Simulation summary

Cr3BaO4 (Cmmm) by HSE (remark: not the ground state) => net moment 1.50 μB per atom